DFT results

| Crystal | System | Functional | Remark | BE(Cl 2p3/2) relative to E_vac of the surface prior to adsorption (single-line experimental calibration) [eV] |
|---|---|---|---|---|
| α-quartz SiO2(10-10) carrying 7.6 nm⁻² of vicinal silanols | Cl atom (bonded to Hf; 4.6 Å above the adsorbate-free surface's top heavy atom) of intact adsorbed HfCl4, 0.76 nm⁻² coverage | r2SCAN ΔSCF on r2SCAN+rVV10 geometries | its lab check passed, but had no case like this | 204.53 |
| F-terminated amorphous HfO2 (6.7 F nm⁻²) | Cl atom (bonded to Zr, and to Hf of the surface; one of 2 alike) of intact adsorbed ZrCl4, 0.84 nm⁻² coverage | HSE06 ΔSCF on r2SCAN+rVV10 geometries | its lab check passed, but had no case like this; one small patch, and a learned potential made the glass; the surface is metastable, as it has a lower form; a bond of the surface opens | 204.96 |